DFT results

compound, space group, system, method, E_form [eV/atom], experiment
protactinium metal, Pm-3n, -, r2SCAN, 0.06, -
CoMoF7 (cobalt molybdenum fluoride), P-1, -, r2SCAN+U+rVV10, -2.52, -
Li4CaSeI4, P3m1, -, r2SCAN, -1.54, -
Cu2MoO3, P21, -, r2SCAN, -1.33, -
RbNaZn2Se3 (rubidium sodium zinc selenide), C2/c, non-spin-polarized, r2SCAN, -1.05, -
La4SbO4I, C2/m, -, r2SCAN, -3.12, -
MgRu2Se5 (magnesium ruthenium selenide), Pmn21, -, r2SCAN+rVV10, -0.72, -
OsTcTe4, P21/c, -, r2SCAN, -0.12, -
Ru2VO5 (ruthenium vanadium oxide), P21/c, -, r2SCAN+U, -1.60, -
InSi3N5, Pna21, -, r2SCAN, -0.99, -
CeAlBO5, P21/c, -, r2SCAN, -3.19, -
La2Pd2S5 (lanthanum palladium sulfide), P42/m, -, r2SCAN+rVV10, -1.60, -
Y2ZrGeTe6, Cm, -, r2SCAN+rVV10, -1.12, -
PtAuO4, R-3m, -, r2SCAN, -0.26, -
Al5N4 (aluminum nitride), I-4m2, -, r2SCAN, -1.39, -
ordered CoIn0.5Al0.5O3, P21/c, -, r2SCAN+U, -1.89, -
Hf3WN6, Pmn21, -, r2SCAN, -1.32, -
BFO, Pc, -, r2SCAN+U, -1.32, -
δ′-niobium mononitride, P63/mmc, -, r2SCAN, -1.31, NbN (phase not stated): formation enthalpy = -56.2 kcal/mol (298 K)
Pd5Si2F2, P21, -, r2SCAN, -1.21, -
MgW2CN2, R-3m, -, r2SCAN, -0.68, -
magnesium telluride, P42/mmc, -, r2SCAN+rVV10, -0.79, MgTe (phase not stated): formation enthalpy = -209.3 kJ/mol (298.15 K)
SiO2, P2, -, r2SCAN+rVV10, -3.02, "SiO2 (low quartz (α-quartz), P3121): formation enthalpy = -910.9 kJ/mol (298 K)"
Ti12MnC6 (titanium manganese carbide), R-3, -, r2SCAN, -0.66, -